First-principles data

According to rev-vdW-DF2, the band of the Si-O stretch of OH bonded to Si (mixed with the motion of the slab's own bonds; 2 modes per cell) at the reacting site after the step O-H* + Si(nPr)(OMe)3 → O-Si(nPr)(OMe)2* + MeOH on OH-terminated amorphous SiO₂ (4.1 OH nm⁻²) (1.5 nm² cell) (remark: one small patch, and a learned potential made the glass; the product may have lower forms) has an avg. bond length (stretching bonds) of 1.626 angstrom.
At the PBEsol level, the band of the Si-H stretch of SiH2 bonded to two Si (4 modes per cell) at the reacting site before the step H* + H* → H2(g) (with one atom from each of two neighbouring top atoms that aren't dimerised (SiH-H and SiH-H); each site atom also has an outer H) on Si(001)(2×1)-H (2.4 nm² cell) shows an avg. bond length (stretching bonds) of 1.505 angstrom.
At the rev-vdW-DF2 level, the band of the symmetric N-H stretch of weakly hydrogen-bonded NH2 bonded to Si (9 modes per cell) on NH₂/NH-terminated β-Si₃N₄(0001) (6.0 NH₂ nm⁻², 6.0 NH nm⁻²) (1.5 nm² cell) shows an avg. bond length (stretching bonds) of 1.021 angstrom.
At the PBEsol level, the band of the symmetric N-H stretch of weakly hydrogen-bonded NH2 bonded to Al (6 modes per cell) at the reacting site before the step N-H* + MoO2Cl2 → N-MoO2Cl* + HCl on (NH₂ + H)/AlN(101̄0) at full coverage (one NH₂ atop each surface Al, one H atop each surface N) (0.9 nm² cell) shows an avg. bond length (stretching bonds) of 1.029 angstrom.
According to r2SCAN+rVV10, the band of the Ru-O stretch of O bonded to Mo and Ru (mixed with the skeletal bend at Mo bonded to Cl, two O and three Ru; Mo-Cl stretch of Cl bonded to Mo; the higher in wavenumber of 2 such; one mode per cell) at the reacting site after the step MoO2Cl2 → MoO2Cl* + Cl* on uncovered (0001) face of ruthenium (1.0 nm² cell) (remark: the product may have lower forms) has an avg. bond length (stretching bonds) of 2.071 angstrom, a Cartesian interatomic force constant along the bond of 7.1 eV/Å² and a weight of the assigned motion in the band of 55 %.
At the PBEsol level, the band of the Si-Si stretch of Si bonded to three C and Si (mixed with the motion of the slab's own bonds; one mode per cell) at the reacting site after the step Si-H* + SiMe3(NMe2) → Si-SiMe3* + HNMe2 on H:Si₀.₅Ge₀.₅(100)-2×1 with both atoms of every dimer singly H-terminated (1.2 nm² cell) (remark: one random arrangement of the alloy; the product may have lower forms) shows an avg. bond length (stretching bonds) of 2.376 angstrom.
At the r2SCAN+rVV10 level, the band of the Hf-Cl stretch of Cl bonded to Hf (one mode per cell) at the reacting site after the step HfCl4 → HfCl3* + Cl* on clean alpha-Al₂O₃ (0001) (1.4 nm² cell) (remark: the product may have lower forms) shows an avg. bond length (stretching bonds) of 2.319 angstrom and a Cartesian interatomic force constant along the bond of 14.4 eV/Å².
According to PBEsol, the band of the antisymmetric Mo-O stretch of O bonded to Mo (mixed with the bend of OH bonded to Ge; one mode per cell) at the reacting site after the step O-H* + MoO2Cl2 → O-MoO2Cl* + HCl on Ge(100)-(2×1) with 0.5 ML OH and 0.5 ML H (one of each on every dimer, OH all on one side of the row) (1.3 nm² cell) (remark: the product may have lower forms) has an avg. bond length (stretching bonds) of 1.706 angstrom.
According to PBEsol, the band of the O-H stretch of hydrogen-bonded OH bonded to two Hf (one mode per cell) at the reacting site before the step O-H* + SiMe2(NMe2)2 → O-SiMe2(NMe2)* + HNMe2 on hydroxylated monoclinic HfO2(-111), with 2.3 terminal OH and 2.3 bridging OH per nm² (1.3 nm² cell) has an avg. bond length (stretching bonds) of 1.030 angstrom.
According to r2SCAN+rVV10, the band of the antisymmetric Hf-Cl stretch of Cl bonded to Hf (mixed with the skeletal bend at In bonded to six O; the higher in wavenumber of 2 such; one mode per cell) at the reacting site after the step O-H* + HfCl4 → O-HfCl3* + HCl on hydroxyl-terminated bixbyite In₂O₃(111) with 3.4 bridging OH groups per square nanometer (1.8 nm² cell) (remark: the product may have lower forms) has an avg. bond length (stretching bonds) of 2.353 angstrom and a Cartesian interatomic force constant along the bond of 12.9 eV/Å².